First-principles data

tetragonal Ni15PtGe4 (P4/mmm, no. 123) was studied in r²SCAN, where its magnetisation equals 0.22 T and its spin polarisation at Fermi level equals -67 %.

orthorhombic CsMgPuF6 (Imma, no. 74) was studied in r²SCAN, where its magnetisation equals 0.38 T.

Within r²SCAN, monoclinic Ag2HgRhF8 (P2/m, no. 10) is found to have a magnetisation of 0.065 T and a spin polarisation at Fermi level of -98 %.

Within r²SCAN+rVV10, Rb2La2NpS6 (C2/m) is found to have a magnetisation of 0.099 T.

monoclinic RbLiPuS3 (P2_1/m, no. 11) was studied in r²SCAN+rVV10, where its magnetisation equals 0.30 T.

tetragonal MgNb4Ru5 (P4/mmm, no. 123) was studied in r²SCAN, where its magnetisation equals 0.063 T and its spin polarisation at Fermi level equals 44 %.

Within r²SCAN+U, monoclinic Ca2CrZrO6 (P2_1/c, no. 14) is found to have a magnetisation of 0.20 T.

Within r²SCAN, monoclinic La6NiRh2 (P2_1/c, no. 14) is found to have a magnetisation of 0.034 T and a spin polarisation at Fermi level of -2 %.

Within r²SCAN, tetragonal Eu2O2Te (I4/mmm, no. 139) is found to have a magnetisation of 1.35 T and a spin polarisation at Fermi level of 75 %.

monoclinic V2Fe3Pt4 (C2/m, no. 12) was studied in r²SCAN, where its magnetisation equals 0.56 T and its spin polarisation at Fermi level equals -14 %.

trigonal PdPt7Cu4 (P-3m1, no. 164) was studied in r²SCAN, where its magnetisation equals 0.041 T and its spin polarisation at Fermi level equals -9 %.

hexagonal Eu2Mg17 (P6_3/mmc, no. 194) was studied in r²SCAN, where its magnetisation equals 0.006 T and its spin polarisation at Fermi level equals 9 %.